At the r2SCAN+rVV10 level, Ni substituting for Au in NaAuO2 in Cmcm (1 in 8) shows a substitution energy of -1.7 eV.
At the mBEEF level, Ga replacing Sn in S$_{3}$SeSnZr in Pmn2$_{1}$, No. 31 (1 in 4) (remark: doubtful: it includes the strain energy of another functional's geometry) shows a substitution energy of 0.8 eV.